r2SCAN run on O2V(B) finished: density = 4.07 g/cm³, energy above competing phases = -12 meV/atom, cohesive energy = 6.09 eV/atom, states at Fermi level = 0.30 per eV per atom; vs experiment: density 4.05 g/cm³ (VO2(B)); VO2 (P21/c): cohesive energy 5.96 eV per atom (heats of formation)
r2SCAN run on V8Cr in I4/mmm finished: volume = 13.2 Å³/atom
r²SCAN+U+rVV10 run on Co2O10P3 in P-1 finished: largest atomic moment = 2.91 μB, magnetisation = 0.00 T, lead of parallel spins over the best other order = -13 meV per magnetic atom
r2SCAN run on LiNZn (111) surface in F-43m (remark: may be polar) finished: surface energy = 1.15 J/m2
r2SCAN run on DyGeNi in Pnma finished: bulk modulus = 114 GPa
HSE06 run on AsMn2O6Sb in Pnma finished: calculated band gap = 3.56 eV
PBEsol run on V3Co3Ga2 in Pn-3m finished: largest atomic moment = 0.58 μB, magnetisation = 0.20 T, size of the spin polarisation at Fermi level = 1 %, lead of parallel spins over the best other order = 16 meV per magnetic atom
r2SCAN run on As3W2 in C2/m finished: net magnetic moment = 0.00 μB/atom
r2SCAN run on YCu3Ti4O12 in Im-3 (remark: the magnetic order is undecided) finished: net magnetic moment = 0.10 μB/atom
derived from diffusion Monte Carlo on cohesion (with LDA's fixed nodes) and from the RPA on formation and cohesion (on r²SCAN's orbitals) run on Ba2Cl2Te in P-3m1 finished: shortfall of the RPA's cohesive energy = 0.25 eV per atom
r2SCAN run on BrIN2Sr4 in R-3m finished: bulk modulus = 48 GPa
r²SCAN+rVV10 run on SrYSi4N7 in P63mc finished: formation energy = -1.54 eV/atom
HSE06 run on SrLaZnRuO6 in Pc finished: calculated least direct gap = 2.79 eV
r2SCAN run on Fe3Ge2 in R-3m finished: net magnetic moment = 0.00 μB/atom; vs experiment: Fe1.5Ge (alloy, Ni2In type, P63/mmc): saturation moment per atom 0.84 μB
rev-vdW-DF2 run on AlGeSe3 in R-3 finished: calculated band gap = 1.12 eV
r2SCAN run on CuDy2Ge4O12 in P-1 finished: bulk modulus = 103 GPa